At the DD-PBE0 on HSE06 geometries level, B on Si's site next to Ga on Si's site in diamond cubic Si (Fd-3m) (charge -1, spin 1/2, about C3v symmetry, nucleus: Si with 4 Si at 2.36 to 2.37 Å, 5.77 Å from the atom with the most spin, mean of 3 alike) (remark: probably depends on the cell's size) shows a net spin on the atom (in its Voronoi cell) of 0.009 electrons.